[PBE+D3(BJ)] zinc-blende SnC (F-43m): mean atomic volume = 16.5 A^3/atom
[PBEsol] Y2ScGaN4 (C2/m): orientationally averaged effective hole mass (harmonic average) = 0.481 m₀